First-principles data

Si (P6_3/mmc, no. 194), substitutional C on the Si site at the I3 (T2) (0001) stacking fault, net charge 0, measured from its energy on the bulk site
functional: PBEsol on rescaled r2SCAN geometries (VASP)
remark: not checked against measurements
site energy ΔE in a hexagonal (ABA) stacking environment, 1.2 Å from the central plane of the planar defect: -0.018 eV
site energy at 2.0 Å from the fault center (cubic stacking): -0.042 eV
site energy at 4.3 Å from the fault center (cubic stacking): -0.043 eV

SiC (P6_3mc, no. 186), substitutional Sc on the Si site at the (4,1) stacking fault on the (0001) plane, polytype: 4H, Zhdanov order: toward the Si face, charge: -1, reference: same defect at the bulk cubic site on the polar fault's lower-energy side
functional: HSE06 on r2SCAN geometries (VASP)
remark: not checked against measurements; uncertain by about 0.005 eV from the potential step across the fault
segregation energy in a cubic-stacked layer 0.3 Å from the fault centre towards the cation face: 0.213 eV
site energy E_site in cubic (ABC) stacking at a distance of 2.2 Å from the central plane of the fault in the anion-face direction: 0.302 eV
site energy E_site in cubic (ABC) stacking at a distance of 4.7 Å from the central plane of the fault in the anion-face direction: 0.091 eV

GaP (F-43m, no. 216), substitutional N on the P sublattice at an anti-phase boundary on (110), after in-plane sliding from the ideal configuration, defect charge 0, with respect to the same defect in the bulk
functional: r2SCAN (VASP)
remark: not checked against measurements; the reference site may not be converged
site energy ΔE with a coordination shell of 1 P and 3 Ga, 1.0 Å from the central plane of the planar defect: 0.289 eV
E_seg (2.9 Å from the fault midplane, coordinated by 4 Ga): -0.214 eV
E_seg (4.8 Å from the fault midplane, coordinated by 4 Ga): 0.014 eV
E_seg (6.8 Å from the fault midplane, coordinated by 4 Ga): -0.111 eV

GaAs (F-43m, no. 216), He interstitial at a (110) APB, boundary laterally shifted from the ideal geometry, q = 0, referenced to the defect's lowest-energy bulk site
functional: HSE06 on r2SCAN geometries (VASP)
remark: not checked against measurements
site energy ΔE with a coordination shell of 3 Ga and 1 As, 1.0 Å from the central plane of the planar defect: 0.009 eV
E_seg (3.0 Å from the fault midplane, coordinated by 4 Ga): -0.005 eV

Al (Fm-3m, no. 225), Au replacing Al at the coherent twin interface with (111) twin plane, referenced to the corresponding site in the bulk crystal
functional: r2SCAN (VASP)
remark: not checked against measurements
site energy ΔE in a hexagonal (ABA) stacking environment, 0.0 Å from the central plane of the planar defect: -0.025 eV
site energy at 2.3 Å from the fault center (cubic stacking): 0.070 eV
site energy at 4.6 Å from the fault center (cubic stacking): -0.021 eV
site energy at 6.9 Å from the fault center (cubic stacking): -0.005 eV

Ge (Fd-3m), interstitial K at the intrinsic stacking fault on (111), charge +1, relative to its lowest site in the bulk
functional: PBEsol on rescaled r2SCAN geometries (VASP)
remark: not checked against measurements
E_seg (1.6 Å from the fault midplane, coordinated by 6 Ge): -1.152 eV